Calculated properties

r²SCAN run on Hf1 Pt1 Zn1 (space group Pnma, orthorhombic), neutral Zn vacancy (V(Zn)) finished: change in net magnetic moment per vacancy = 0.00 μB
r²SCAN run on Rh1 S1 Sn1 (space group P21/c, monoclinic), neutral Rh vacancy (V(Rh)) finished: change in net magnetic moment per vacancy = 0.94 μB
r²SCAN run on Ir3 Pu5 (space group I4/mcm, tetragonal), neutral Ir vacancy (V(Ir)) finished: change in net magnetic moment per vacancy = 0.08 μB
r²SCAN run on barium tellurite (space group P21/m, monoclinic), neutral O vacancy (V(O)) finished: change in net magnetic moment per vacancy = 0.00 μB
r²SCAN run on La4Ga6O15 (space group Ima2), neutral Ga vacancy finished: change in net magnetic moment per vacancy = 1 μB
r²SCAN run on Ba2 O10 Ru3 (space group C2/m, monoclinic), neutral O vacancy (V(O)) finished: change in net magnetic moment per vacancy = 0.25 μB
r2SCAN+rVV10 run on copper indium telluride (space group I-42d, tetragonal), neutral Te vacancy (V(Te)) finished: change in net magnetic moment per vacancy = 0.00 μB
r2SCAN+rVV10 run on defect chalcopyrite CdAl2Te4, neutral Te vacancy (V(Te)) finished: change in net magnetic moment per vacancy = 0.00 μB
r²SCAN run on Zr6O11 (space group Pmm2), neutral O vacancy finished: change in net magnetic moment per vacancy = 0.00 μB
r2SCANh run on KIrS2 (space group R-3m), neutral S vacancy finished: change in net magnetic moment per vacancy = 0.00 μB
r2SCAN+rVV10 run on Cd3 Te4 Zn1 (space group R3m, rhombohedral), neutral Te vacancy (V(Te)) finished: change in net magnetic moment per vacancy = 0.00 μB
r2SCAN+rVV10 run on antimony thiophosphate (space group P-1, triclinic), neutral S vacancy (V(S)) finished: change in net magnetic moment per vacancy = 0.00 μB
r2SCAN+rVV10 run on Cs1 Cu1 S4 Y2 (space group Cmcm, orthorhombic), neutral Y vacancy (V(Y)) (remark: unsure) finished: change in net magnetic moment per vacancy = 0.00 μB
r2SCAN+rVV10 run on K2 Se3 Sn1 (space group P-1, triclinic), neutral Se vacancy (V(Se)) finished: change in net magnetic moment per vacancy = 0.00 μB
r²SCAN run on rhombohedral BiAlO3 (space group R3c, rhombohedral), neutral Al vacancy (V(Al)) finished: change in net magnetic moment per vacancy = 1 μB
r²SCAN run on Ta2MnFe3 (space group P63/mmc), neutral Fe vacancy finished: change in net magnetic moment per vacancy = 2.57 μB
r²SCAN run on Fe1 Ir3 (space group Pm-3m, cubic), neutral Fe vacancy (V(Fe)) finished: change in net magnetic moment per vacancy = 4.17 μB
r²SCAN run on C1 O1 Ti2 (space group I41/amd, tetragonal), neutral O vacancy (V(O)) finished: change in net magnetic moment per vacancy = 0.00 μB
r²SCAN run on Be1 Cd1 S2 (space group Pna21, orthorhombic), neutral S vacancy (V(S)) finished: change in net magnetic moment per vacancy = 0.00 μB
r²SCAN run on Be2 N3 P1 (space group Cmc21, orthorhombic), neutral Be vacancy (V(Be)) finished: change in net magnetic moment per vacancy = 2 μB
r²SCAN run on RbSmO2 (space group R-3m), neutral O vacancy (remark: 4f moments left out) finished: change in net magnetic moment per vacancy = 0.00 μB
r2SCAN+rVV10 run on Ag1 As1 Cu2 Te4 (space group I-42m, tetragonal), neutral Cu vacancy (V(Cu)) finished: change in net magnetic moment per vacancy = 0.00 μB
r²SCAN run on Li3 Mn1 Nb4 O12 (space group P1, triclinic), neutral O vacancy (V(O)) finished: change in net magnetic moment per vacancy = -0.57 μB
r²SCAN run on Ag2 In2 S3 Se1 (space group C2, monoclinic), neutral In vacancy (V(In)) finished: change in net magnetic moment per vacancy = 0.82 μB